DFT results

Formula & Space group & System & Theory & Remark & Result \\
\hline
gaseous GaH & - & name: gallium monohydride & CCSD(T)//ωB97X-D3(BJ) & - & IE_v 8.51 eV \\
bare Ru(0001) & - & reaction AlMe3 → AlMe2* + Me* (AlMe3 = trimethylaluminium) at a full inhibitor layer of acetic acid (bound by AcOH → C2H3O2* + ½ H2; 7.6 per nm²), 1.57 nm² cell & optB88-vdW//r²SCAN+rVV10 & not checked against measurements; from a constrained structure, not a true saddle; the inhibitors move aside, over an unknown barrier & apparent activation energy relative to the separated reactants 2.73 eV; activation energy from the adsorbed state 3.50 eV \\
one added water molecule (whole or as two hydroxyls) in amorphous Ga-Zn oxide (Ga:Zn = 1:1) & - & at a site beside a void where it rests at charge 0 as two hydroxyls, with O bonded to Ga at 2.01 Å, Zn at 2.10 Å, Ga at 2.14 Å, and O bonded to Ga at 2.01 Å, Zn at 2.04 Å & HSE06 hybrid DFT & a learned potential made the glass; not checked against measurements, and a related check on crystals missed; one site in one model & E_2OH − E_molecule -0.22 eV \\
gas-phase reaction As(NEt2)3 → As(NEt2)2 + NEt2 & - & - & a collision-limit estimate on r²SCAN-D4//PBE0-D3(BJ) & not checked against measurements & maximum possible log10 k∞ at 200 °C, k∞ in s⁻¹ -0.8; maximum possible log10 k∞ at 300 °C, k∞ in s⁻¹ 3.0; maximum possible log10 k∞ at 400 °C, k∞ in s⁻¹ 5.6 \\
CsCl-type TiOs & - & - & RPBE + Boltzmann transport with electron-phonon scattering & the same calculation in r2SCAN missed its lab check on Hall coefficients for a constant mean free path & ordinary RH at 295 K (low-field limit, negative if electron-like) 12.7 ×10⁻¹⁰ m³/C; Hall mobility limited by electron-phonon scattering at T = 295 K 280 cm²/(V s) \\
amorphous In-Ga mixed oxide with a molar In-to-Ga ratio of 1:1 & - & Ga atom (bonded to 5 O at 1.89 to 2.09 Å), defect-free, melt-quenched sample 3 & r2SCAN meta-GGA & such values missed their lab check; a learned potential made the glass & ⁷¹Ga quadrupolar coupling constant C_Q -13.1 MHz; asymmetry parameter of the nuclear quadrupole interaction 0.87 \\
vapor-phase elimination of atomic H from GeH₂F to give GeHF & - & - & r²SCAN-D4//ωB97X-D3(BJ) & not checked against measurements & BDE(0 K) 1.99 eV \\
Al3Sc & Pm-3m & free-standing 1.84 nm thick (100) film, 9 atomic layers, both faces Al-terminated & r2SCAN meta-GGA & - & relaxed interlayer spacing d_1,2 (layers numbered from the top) 2.064 Å; relaxed interlayer spacing d_2,3 (layers numbered from the top) 2.062 Å; relaxed interlayer spacing d_3,4 (layers numbered from the top) 2.051 Å \\
3C-SiC & F-43m & interstitial Ti, charge +4, no free-carrier scattering, 1e20 defects/cm³ & HSE06 (partly with r²SCAN force constants) + T-matrix and Boltzmann transport & the same calculation in r2SCAN missed its lab check on dopants that give free carriers; the defect's scattering is probably a little low; may not be converged in the phonon mesh; from a small supercell, whose images affect the defect strongly & reduction in lattice thermal conductivity at 300 K 57 %; 1/κ_defective − 1/κ_pristine at 300 K 2.4 m K/kW \\
amorphous InGaZnO4 & - & O atom (bonded to 1 In, 1 Ga and 1 Zn; 2.62 Å from the defect) at interstitial H (charge +1; as a hydroxyl; nearest metals In at 2.6 Å, In at 2.7 Å, Ga at 3.0 Å, Ga at 3.0 Å and Zn at 3.4 Å) & r2SCAN meta-GGA & not checked against measurements; a learned potential made the glass; without the cell's charged background, about 0.2 eV higher per unit of positive charge; with the core hole its sign may differ & initial-state contribution to the O 1s binding energy shift from the average over O atoms in the defect-free film -0.19 eV; change in the atom's initial-state O 1s binding energy on introducing the defect -0.01 eV \\
β-Si₃N₄(0001) with 6.0 × 10¹⁴ cm⁻² OH and 6.0 × 10¹⁴ cm⁻² NH & - & MoCl5 adsorbed, 1.50 nm² periodic slab model & optB88-vdW//r²SCAN+rVV10 & not checked against measurements; includes a surface proton's move; the slab has a lower form & adsorption energy for molecular (undissociated) adsorption, negative if favorable -1.64 eV \\
amorphous In₂O₃ (a-In₂O₃) & - & In atom (bonded to 6 O; 2.51 Å from the defect) at interstitial H (charge -1; as a hydroxyl; nearest metals In at 2.4 Å, In at 2.5 Å, In at 2.6 Å, In at 2.8 Å and In at 3.1 Å) & r2SCAN meta-GGA & such values missed their lab check, which had only other elements; a learned potential made the glass; the structure isn't a minimum in HSE06; metals trap two of the electrons, and in HSE06 such forms are almost never as stable as charge +1; includes a lasting rearrangement of the glass & ¹¹⁵In C_Q 200 MHz; asymmetry parameter of the nuclear quadrupole interaction 0.59 \\
the bcc Mo(001) / hcp Ru(10-10) junction & - & listed from the bottom up, matched at 7:6 surface cells, strained by up to 1.5%, each crystal's close-packed rows turned from the last one's by 11° & PBEsol + Landauer transport & the same calculation in r2SCAN missed its lab check; an idealized interface; a lower structure may exist & ASR (area-specific resistance) 1.11 fΩ m²; mean electron reflectance for upward incidence from the lower Mo 57.4 %; mean electron reflectance for downward incidence from the upper Ru 62.0 %; ballistic Landauer conductance per unit area 0.5365 ×10¹⁵ S/m² \\
SiH₃(NiPr₂)/Cu(111), clean surface & - & coverage 1.14 per nm², reacted: split into SiC6H16N (on Cu) and H (on Cu), 1 Si-H bond opened & rev-vdW-DF2 & the same calculation in r2SCAN+rVV10 missed its lab check; other products may be lower & reaction energy for chemisorption from the gas, with reaction at the surface (negative = exothermic) -1.20 eV \\
amorphous SiO₂ surface bearing 4.1 OH groups per nm² & - & tricarbonyl(cycloheptatriene)molybdenum adsorbed on a full inhibitor layer of bis(dimethylamino)dimethylsilane (bound by SiMe2(NMe2)2 + H* → SiC4H12N* + C2H7N; 2.1 per nm²), less one molecule per cell,, 1.45 nm² slab cell, gas phase at 10 Pa & transition-state theory on rev-vdW-DF2//r²SCAN+rVV10 & not checked against measurements; one patch of a glass that a learned potential made; the reference layer relaxed to a lower form; the slab has a lower form; with estimated vibrations & log10 θ_mol,eq (fractional, non-reactive) at 250 °C -7.9 \\
gas-phase ion-pair formation e⁻ + TeCl(SMe) → Te(SMe)⁺ + Cl⁻ + e⁻ & - & - & r²SCAN-D4//ωB97X-D3(BJ) & not checked against measurements; a ground state's spin is unsure & thermodynamic threshold energy at 0 K 7.15 eV \\
MgO & #225 & Mg-site Ti (Ti_Mg), charge-state-specific ground-state geometry & HSE06 hybrid DFT & not checked against measurements & donor level (+1/0) above Ev 4.95 eV; pressure coefficient of the (+1/0) charge transition level with respect to the valence band edge 10 meV/GPa; pressure coefficient of EC − ε(+1/0) 54 meV/GPa \\
Sc replacing Al at the coincidence heterointerface of Al₃Sc(111) and the Ta-terminated (0001) face of WC-prototype TaN & - & antisite areal density 1/0.87 nm⁻², 1:4 coincidence-site supercell, twisted by 0°, with -1.6% and -1.6% strain on TaN & r2SCAN meta-GGA & this method missed its lab check; an idealized interface, with no sites tried inside the TaN; the host has moments that may be an artifact; the conductor would break within itself first & Rice–Wang change in the work of separation per antisite atom on the TaN fracture surface (negative if embrittling) -0.58 eV; ΔW_sep, antisite on the TaN fracture surface, per unit area -0.11 J/m^2 \\
gas-phase ion-pair formation e⁻ + BBr3(PMe3) → BBr3⁻ + PMe3⁺ + e⁻ & - & - & ωB97M-V//ωB97X-D3(BJ) & not checked against measurements & thermodynamic threshold energy at 0 K 8.52 eV \\
solid Mg2(dmamp)2(acac)2 & - & molecular crystal, space group P-1, Z = 1 in the primitive cell & rev-vdW-DF2 & - & mass per unit volume 1.198 g cm⁻³; lowest non-acoustic phonon frequency at the Gamma point 28 cm^-1 \\
the aqueous cleavage of the Si-N bond of Si(NH2)3-N(SiH3)2 (a cluster model of silicon nitride) by water (helped by ethylenediamine) & - & 3 further explicit waters, etchant at 1 mol/L, associative path & r²SCAN-D4/SMD//B3LYP-D4 & this method missed its lab check & ΔGPC relative to isolated reactants (T = 25 °C) -17.0 kJ mol⁻¹ \\
isolated Rb⁰–Cs⁰ atom pair & - & lowest-energy electronic solution found, vs. two non-interacting atoms & scalar-relativistic r²SCAN & not checked against measurements & pair potential V(r) at r = 1.4 Å 71.17 eV; pair potential V(r) at r = 1.5 Å 52.45 eV; pair potential V(r) at r = 1.6 Å 38.62 eV; pair potential V(r) at r = 1.8 Å 20.96 eV; pair potential V(r) at r = 2 Å 11.53 eV; pair potential V(r) at r = 2.2 Å 6.386 eV \\
c-Si & - & pair made of interstitial Cl and a vacancy (Clᵢ–V_Si), total spin moment of 1 μB in the +2 charge state and 0 μB in the +1 charge state & HSE06 + one-dimensional multiphonon theory & may be a broken-symmetry spin state; such values missed their lab check badly, and real capture can be far faster & direct non-radiative multiphonon capture cross-section for holes at 300 K, defect initially in charge state +1 1.2e-16 cm²; direct non-radiative multiphonon capture cross-section for holes at 150 K, defect initially in charge state +1 3.9e-17 cm²; direct non-radiative multiphonon capture cross-section for holes at 450 K, defect initially in charge state +1 1.7e-16 cm²; hole capture coefficient Cp at 300 K by direct multiphonon capture, initial charge state +1 1.8e-09 cm³/s; local Arrhenius activation energy of the cross-section for capturing a hole at charge +1, near 300 K 0.03 eV \\
amorphous In-Ga-Zn-O (In:Ga:Zn = 2:2:1) & - & Ga atom (bonded to 4 O; 2.32 Å from the defect) at interstitial H (charge -1; as a hydroxyl; nearest metals Ga at 2.3 Å, In at 2.4 Å, In at 2.4 Å, Zn at 2.5 Å and Ga at 2.5 Å) & LAK on r²SCAN geometries & such values missed their lab check; a learned potential made the glass; it may ionize in a larger cell; metals trap two of the electrons, and in HSE06 such forms are almost never as stable as charge +1 & ⁷¹Ga quadrupolar coupling constant C_Q 17.1 MHz \\
scission of CH₃CH* into CH₃C* and H* on Si-terminated MnP-type RhSi(011) (cell axes ordered b < a < c) & - & - & rev-vdW-DF2 & not checked against measurements & ΔE_rxn (species adsorbed separately) 0.83 eV \\
gaseous PO2H & - & name: hydridodioxophosphorus & B2GP-PLYP-D3(BJ)//ωB97X-D3(BJ) & not checked against measurements & IE_v 12.91 eV; AIE 12.39 eV; adiabatic electron affinity Eea 1.19 eV; vertical electron detachment energy of the anion 2.17 eV \\
monoclinic ZrO₂ & #14 & O-site Te (Te_O), at the O site with 4 Zr neighbors (average distance 2.21 Å), spin moment 0 μB in the +4 charge state and 1 μB in the +3 charge state & DD-r²SCAN & it has rearranged away from the named sites; one charge is never the lowest (negative U); an unsure charge correction; the host also self-traps holes; such values missed their lab check & vertical PL energy, valence band hole captured by the defect at q = +3 1.79 eV; vertical valence-band-to-defect transition energy, initial charge +4 4.74 eV \\
oxygen interstitial (O_i) in amorphous Ga-Zn oxide with Ga:Zn = 1:2 & - & peroxo site (q = 0 geometry), O(1)–Zn 1.92/2.08 Å, O(2)–Ga 1.88 Å, O(2)–Zn 2.03 Å, EF = E_CBM, vs. ½O₂ & HISS & a learned potential made the glass; not checked against measurements, and a related check on crystals missed; one site in one model; includes a lasting rearrangement of the glass & formation energy in charge state -2 -2.49 eV \\
gas-phase reaction Ti(NMe2)3(NEt2) → Ti(NHEt)(NMe2)3 + C2H4 & - & - & PBE0-D3(BJ) & - & transition-state imaginary wavenumber (magnitude) 885 cm^-1; breaking C-H bond length in the transition state 1.717 Å; breaking N-C bond length in the transition state 1.544 Å; N-H distance of the forming bond at the TS 1.143 Å \\
CaIn2 & P63/mmc & r2SCAN structure & r2SCAN meta-GGA & - & specific Sharvin conductance, (0001) plane 0.0671 ×10¹⁵ S/m²; specific Sharvin conductance, (10-10) plane 0.112 ×10¹⁵ S/m²; specific Sharvin conductance, (11-20) plane 0.113 ×10¹⁵ S/m²; specific Sharvin conductance, (10-11) plane 0.105 ×10¹⁵ S/m² \\
CH2NH adsorbed on Si-terminated ZrSi2(021) (axes c < a < b) & - & - & optB88-vdW//rev-vdW-DF2 & the same calculation in rev-vdW-DF2 missed its lab check on binding energies & free energy of adsorption with harmonic vibrational contributions at 200 °C and 10 Pa -0.54 eV; free energy of adsorption with harmonic vibrational contributions at 300 °C and 10 Pa -0.26 eV; free energy of adsorption with harmonic vibrational contributions at 400 °C and 10 Pa 0.01 eV \\
reaction Ti(N(CH3)2)2(C2H5)Cl* → Ti(N(CH3)2)2Cl* + C2H5* on Al-terminated Al3Ti(110) & - & - & r²SCAN+rVV10//rev-vdW-DF2 & this method puts whole depositions too far uphill & ΔE_rxn (species adsorbed separately) -0.11 eV \\